Simulation summary

Crystal	Symmetry	Method	Result
Au$_{2}$LaRh	No. 15	r²SCAN	average interband contribution to Im(ε) in the 800–2500 nm range 29
ClCuO$_{2}$Sr$_{2}$	No. 166	r²SCAN	conduction-band effective mass 0.92 m_e
C$_{12}$H$_{12}$GdNaO$_{12}$	No. 20	r²SCAN+rVV10 shifted to the HSE06 gap	zero-frequency electronic refractive index 1.68; optical dielectric constant 2.83; n(589 nm) 1.72; static electronic birefringence 0.204; birefringence Δn at 589 nm 0.242; V$_{d}$ 25
CaGa2Br6	R3	HSE	calculated minimum direct energy gap 4.18 eV; calculated energy gap including spin-orbit interaction 4.07 eV